Computed values

1. Al3C4Nb3Si2 (P-3m1): PET-OMat-S (machine-learned potential) (remark: without LO-TO splitting) highest Γ-point phonon frequency 701 cm-1
2. AlAsGa3N3 (P3m1): SCAN+rVV10 cell volume per atom 13.6 Å³ per atom
3. C3IN (P2_1/m): LDA+SOC cell volume per atom 19.0 Å³ per atom
4. Al2GaN4Sc (Pmm2), at the lattice parameters of YAl2GaN4: GGA-PBEsol (remark: without LO-TO splitting) highest Γ-point phonon frequency 658 cm-1
5. O1-NiO2 (P-3m1), uniaxial strain ∥ [1-100]: -0.75%: r2SCAN+D3(BJ) strain averaged over the two transverse directions 0.211 %
6. Au6TaV (Cmmm): GGA-PBEsol magnetization M 0.25 μB per atom
7. BaSeBr (Immm): GGA-PBEsol total (electronic + ionic) dielectric constant 7.4
8. As2BaMg (P-6m2): r²SCAN theoretical density 4.589 g cm⁻³, average distance from each atom to its closest neighbor 2.790 Å, unit-cell edge length a 4.481 Å, cell length c 6.482 Å, mean bond length between the Mg site and its 6 nearest neighbours 2.876 Å
9. MgGa5O8 (F-43m): MACE-MPA-0 (machine-learned potential) enthalpy of formation -2.06 eV per atom
10. In2SSc2 (R-3m), uniaxial strain ∥ [11-20]: -1.5%: optPBE-vdW cell volume per atom 22.9 Å³ per atom
11. Cd3MgSeTe3 (Pmm2): OFR2 hole conductivity effective mass (directional harmonic mean) 0.271 m0
12. AlMnSn (I4mm): LDA+SOC (remark: doubtful: the gap is so narrow that the bands may be inverted) conduction-band effective mass 0.94 m0